DFT (PBEsol) run on tetragonal YCoC(001) surface (space group P4₂/mmc, no. 131) finished: surface energy σ = 1.9 J m⁻²
r2SCAN meta-GGA run on hexagonal ScNbN₂ (space group P6₃/mmc, no. 194) finished: G = 203 GPa, modulus of elasticity = 491 GPa
r2SCAN meta-GGA run on hexagonal MoCoPt₂ (space group P6₃/mmc, no. 194) finished: largest local moment = 1.25 μ_B, μ_0M_s = 0.00 T, absolute value of the spin polarization at E_F = 0.00 %, ferromagnetic stabilization energy relative to the lowest competing magnetic order = -45 meV per magnetic atom
r2SCAN meta-GGA run on monoclinic RuIrO₃ (space group Pm, no. 6) finished: heat of formation = -0.9 eV atom⁻¹
r²SCAN+U run on Sr2MoO4 (space group Pccn) finished: volume = 14 A^3/atom
r²SCAN+rVV10 run on rhombohedral HfSnN₂ (space group R3m, no. 160) finished: magnetic moment = 0.0 μB/atom
HSE06 hybrid DFT run on CaLaHfB3N6 (space group P-1) finished: computed bandgap energy = 3.6 eV
r²SCAN+U run on orthorhombic Al₂V₃O₆ (space group Fddd, no. 70) finished: heat of formation = -2.6 eV atom⁻¹
r²SCAN+U run on monoclinic Mg₃Mo₂O₆ (space group C2/c, no. 15) finished: G = 96 GPa, modulus of elasticity = 236 GPa
r2SCAN meta-GGA run on monoclinic FePtSi₂ (space group P2₁/c, no. 14) finished: G = 108 GPa, modulus of elasticity = 270 GPa
r²SCAN+rVV10 run on orthorhombic YBiIrSe₅ (space group Pmc2₁, no. 26) finished: magnetic moment = 0.0 μB/atom
r2SCAN meta-GGA run on trigonal Li₂Fe₂Os₂O₉(101̄0) surface (space group P3̄c1, no. 165) finished: VBM depth below vacuum = 5.1 eV